DFT results

compound; space group; case; method; result
epsilon1-Cu3Ge; Pmmn, No. 59; +1% biaxial strain in the (001) plane; r2SCAN; "D(E) averaged from about 0.2 eV below to about 0.2 eV above EF 0.258 states/eV per atom; elastic strain energy 1.091 meV per atom; average in-plane stress (tensile positive) 1.814 GPa"
Fe3Co2Pt4Ni3 intermetallic; P2/m, No. 10; -; PBEsol; average volume per atom 12.4 Å3/atom
TiVRh; P2/c; +3% biaxial strain in the (001) plane; r2SCAN; "longest V–X distance (X = first-shell neighbor) 3.402 Å; out-of-plane strain normal to (001) -2.854 %"
CsRbPtH4; I-4m2; -; mBJ; CBM effective mass 0.93 mₑ